First-principles data

second transition state in the aqueous cleavage of the Zn-O bond of Zn(OH)(H2O)2-OZn(OH)(H2O)2 (a cluster model of an oxide of In, Ga, Zn or Sn, such as IGZO or ITO) by F⁻, 3 further explicit waters, etchant at 1 mol/L, a path on which the metal first binds the new group; at this point: Zn-O breaks | B3LYP-D4/C-PCM | Zn-O bond distance (bond to the leaving group) 2.928 Å | imaginary frequency (absolute value) 76 cm-1
monoclinic zirconium oxide, substitutional Ge on the Zr site (GeZr), N↑ − N↓ equivalent to 1 μB at q = +1 and 0 μB at q = 0 | r2SCAN meta-GGA (remark: such values missed their lab check) | effective mode energy in charge state +1, one-dimensional +1/0 configuration coordinate 31 meV | reorganisation energy λ for q = 0, starting at the q = +1 equilibrium geometry 0.95 eV | electron–phonon coupling strength (Huang–Rhys factor) in charge state 0, from the geometry of charge state +1 20 | effective mode energy in charge state 0, one-dimensional +1/0 configuration coordinate 40 meV | emission FWHM at 0 K for electron capture in charge state +1 0.55 eV
oxidation of the In–P bond in the InP cluster model In(OH)<sub>2</sub>(H<sub>2</sub>O)-PH<sub>2</sub> by HO<sub>2</sub>⁻ in water, stepwise oxidative pathway, 1 M etchant, 3 added explicit waters | ωB97M-V/SMD//B3LYP-D4 (remark: this method missed its lab check; includes the metal's uptake of water; the metal may hold too few waters) | G<sub>rel</sub> of the 4th TS (In–P bond-breaking step, 25 °C, separated reactants as reference) -318.1 kJ mol⁻¹ | Gibbs free energy of the product complex relative to the separated reactants at 25 °C -342.3 kJ mol⁻¹
4H-carborundum, vacancy–F complex (v<sub>Si</sub>–F<sub>i</sub>), 4H polytype, charge -1, spin 1, on the hexagonal site of Si, about Cs symmetry, nucleus: Si with 4 C at 1.82 to 1.90 Å, 1.82 Å from the atom with the most spin, mean of 4 alike | DD-PBE0 on HSE06 geometries | Voronoi atomic spin population ρ 0.007 electrons
surface-bound Al(N(CH<sub>3</sub>)<sub>2</sub>)Cl<sub>2</sub> on IrAl (110), Al/Ir-terminated | r2SCAN+rVV10//rev-vdW-DF2 (remark: the same calculation in rev-vdW-DF2 missed its lab check) | ΔE<sub>ads</sub> (negative for stable adsorption) -2.82 eV | formation energy w.r.t. Al(s) + CH<sub>4</sub>(g) + NH<sub>3</sub>(g) + HCl(g) + H<sub>2</sub>(g) -3.20 eV
elemental silicon (Si) [Fd-3m], ordered Ge-for-Si substitution (1 per 8 Si sites), charge-neutral Si<sub>7</sub>Ge cell with P-43m symmetry, under [111] uniaxial tensile stress, remaining stresses zero | r2SCAN meta-GGA | transverse strain along [1-10] at 15% tensile strain -1.4 % | transverse strain along [1-10] at 17.5% tensile strain -1.5 % | transverse strain along [1-10] at 18.8% tensile strain -1.6 % | transverse strain along [1-10] at 20% tensile strain -1.7 % | transverse strain along [1-10] at 21.2% tensile strain -1.6 % | transverse strain along [1-10] at 22.5% tensile strain -1.7 %
ScSn<sub>2</sub> [I4<sub>1</sub>/amd], cell and coordinates from the r²SCAN meta-GGA | r2SCAN + spin-orbit coupling | areal ballistic conductance for transport normal to the (001) plane 0.265 ×10¹⁵ S/m² | areal ballistic conductance for transport normal to the (100) plane 0.516 ×10¹⁵ S/m² | areal ballistic conductance for transport normal to the (110) plane 0.495 ×10¹⁵ S/m² | areal ballistic conductance for transport normal to the (101) plane 0.513 ×10¹⁵ S/m² | areal ballistic conductance for transport normal to the (111) plane 0.494 ×10¹⁵ S/m²
CNH(a) → NH(a) + C(a) on the molybdenum (111) surface | RPBE//rev-vdW-DF2 | activation barrier relative to the adsorbed reactant 0.57 eV
3-layer GaSe with AbbA BccB CaaC stacking, site order: bottom to top, uppercase = anion | DFT-LDA (remark: not checked against measurements) | vdW gap d<sub>vdW</sub> between layers 1 and 2 from the bottom (atomic plane to atomic plane) 3.097 Å | vdW gap d<sub>vdW</sub> between layers 2 and 3 from the bottom (atomic plane to atomic plane) 3.097 Å
BCl<sub>3</sub> on β-Ga<sub>2</sub>O<sub>3</sub>(010) with a fluorinated surface of 2.9 terminal and 8.7 bridging F per nm², molecularly adsorbed at 0.73 per nm² | rev-vdW-DF2//r2SCAN+rVV10 (remark: not checked against measurements; the surface is metastable, as it has a lower form) | binding energy to the surface (negative if bound) -1.27 eV
initially bare AlN(10-10), after adsorbing 2.2 HCl per nm², 0.93 nm² cell | r2SCAN+rVV10 (remark: from a provisional projection) | baseline mean ICOHP per surviving N–Al back bond, prior to modification, surface N that goes on to bond 1 added H -6.81 eV | mean ICOHP of the intact N–Al back bonds after modification, for surface N bonded to 1 added H -5.52 eV
iridium monosilicide (IrSi) [Pnma], 0.2 atomic percent excess silicon | RPBE + dilute-defect thermodynamics (remark: the same calculation in r2SCAN missed its lab check on diffusion in compounds; the perfect crystal would probably distort at 0 K; a lower path may exist; the crystal distorts easily, so it may depend on the cell; may not be converged with the cell's size) | c-axis effective activation energy for diffusion mediated by Ir vacancies at 300 °C, E<sub>f</sub> + E<sub>m</sub> 2.94 eV | c-axis effective activation energy for diffusion mediated by Si vacancies at 300 °C, E<sub>f</sub> + E<sub>m</sub> 4.71 eV | Q<sub>eff</sub> ∥ c (300 °C, Ir antisite-vacancy pair, formation + migration) 9.17 eV | Q<sub>eff</sub> ∥ c (300 °C, Si antisite-vacancy pair, formation + migration) 2.87 eV | Q<sub>eff</sub> for c-axis diffusion via divacancies at 300 °C, E<sub>f</sub> + E<sub>m</sub> 4.65 eV | apparent activation energy for diffusion parallel to c by the Ir interstitial mechanism at 300 °C, formation and migration energies combined 5.36 eV